First-principles data

We ran hybrid DFT (HSE06) on Sc2TeS2 [Cc] and found that its calculated band gap is 0.89 eV.

When Mg3Zr [Cmmm] is calculated with DFT-PBEsol, the formation energy is 0.07 eV/atom.

When CdHg2ZnTe4 [Amm2] is calculated with rev-vdW-DF2, the formation energy is -0.22 eV/atom.

We ran AM05 on MgZn2Hg3Se4Te2 [Cm] and found that its volume is 27.9 Å³/atom.

We ran DFT-PBEsol on AsNO [Cc] (on the lattice of PNO) and found that its lowest optical phonon at the zone centre (negative if imaginary) is 213.2 cm⁻¹.

We ran OFR2 on AlSiTe [R-3m] (remark: doubtful: it includes the strain energy of another functional's geometry) and found that its formation energy is -0.28 eV/atom.

When CaFe2As2 [P-3m1] is calculated with DFT (r2SCAN) (remark: not the ground state), the volume is 19.3 Å³/atom.

We ran vdW-DF-cx on Sr2SCl2 [R-3m] (on the lattice of Sr2SBr2) (remark: without LO-TO splitting) and found that its highest zone-center phonon is 237 cm-1.

When spinel Sc2CdSe4 is calculated with DFT (r2SCAN), the formation energy is -1.64 eV/atom.

We ran N12 on CuNiO2 [C2/m] and found that its volume is 9.2 Å³/atom.

We ran DFT-PBEsol on ZrWSn2Se6S2 [C2/m] and found that its transverse speed of sound in a polycrystal is 1.696 km/s and its elastic Debye temperature is 193.3 K.

When SrZnSb [P63/mmc] is calculated with BEEF-vdW, the formation energy is -0.55 eV/atom.